Compound  Symmetry  System  Theory  Remark  Substitution energy [eV]
V₃Mn₄Si  No. 166  Sn-for-vanadium substitution (8-fold site), 1 in 12  SOGGA  doubtful: it includes the strain energy of another functional's geometry  1.27
RuIr7  Fm-3m  Mn substituting for Ir (next to 12 Ir), 1 in 28  r²SCAN+rVV10  -  -0.87
CdZn₂S₃  No. 8  Al-for-Cd substitution (site 2 of 2), 1 in 6  DFT (r2SCAN)  -  0.42
Ag2TcBr6  -  Zn substituting for Ag in a sheet, 1 in 8  DFT (r2SCAN)  -  -1.48
Zn3BPO7  Cm  S substituting for O (site 1 of 9), 1 in 28  r²SCAN+D3(BJ)-ATM  -  3.05
In₄Ga₃P₆As  No. 160  Si-for-P substitution (site 1 of 6), 1 in 18  PET-OMat-S+D3(BJ) (machine-learned potential)  -  1.19
ordered chalcopyrite ZnSnP₂  -  Hf-for-Sn substitution, 1 in 8  DFT (LDA)  doubtful: it includes the strain energy of another functional's geometry  -0.62
delta-Al₃Ni₂  No. 164  Zr-for-Al substitution (6-fold site), 1 in 18  SevenNet-l3i5 (machine-learned potential)  -  1.31
LiH₂OCl  No. 51  Se-for-Cl substitution, 1 in 8  PET-OMat-S (machine-learned potential)  -  3.17
UIrGa5  P4/mmm  Al substituting for Ga (12-fold site), 1 in 20  r²SCAN+D3(BJ)  -  0.08
WNiAl₂  No. 225  Zn-for-Ni substitution, 1 in 8  DFT (PBEsol)  -  0.93
CaNiAgGe  No. 129  Ga-for-Ge substitution, 1 in 8  DFT (r2SCAN)  -  0.32
RhSn₂  No. 140  Pd-for-Rh substitution, 1 in 8  hybrid DFT (HSE06)  -  0.28
β-Ge₃N₄  -  Zn-for-Ge substitution, 1 in 18  DFT (PBEsol)  -  3.43
NbTe₄  No. 15  Rh-for-Nb substitution, 1 in 6  MS0  doubtful: it includes the strain energy of another functional's geometry  2.17
Ba₃ScHf₂O₉  No. 164  Sn-for-Hf substitution, 1 in 4  vdW-DF-C09  doubtful: it includes the strain energy of another functional's geometry  6.10
AuSiAs  No. 1  Bi-for-Si substitution (site 2 of 2), 1 in 12  mBEEF  doubtful: it includes the strain energy of another functional's geometry  1.30
SrTiPt2Al  I-4m2  Sn substituting for Al, 1 in 5  hybrid DFT (HSE06)  -  0.56
BiTaO₄  No. 30  Sb-for-Bi substitution, 1 in 4  WC  doubtful: it includes the strain energy of another functional's geometry  0.23
BaMgCu2  P63/mmc  Mn substituting for Cu, 1 in 16  hybrid DFT (HSE06)  -  0.67
Co₂NiCuAl₄  No. 38  In-for-Al substitution (site 1 of 2), 1 in 16  optB88-vdW  doubtful: it includes the strain energy of another functional's geometry  1.73
Sc2SiS  Cmcm  As substituting for Si, 1 in 8  hybrid DFT (HSE06)  doubtful: it includes the strain energy of another functional's geometry  -0.38
ZrPt₂S₃Se₃  No. 156  As-for-Se substitution (site 2 of 3), 1 in 12  DFT (LDA)  doubtful: it includes the strain energy of another functional's geometry  0.28
NiAs-type AlAs  -  Fe-for-Al substitution, 1 in 18  rMS-RPBEl  doubtful: it includes the strain energy of another functional's geometry  0.96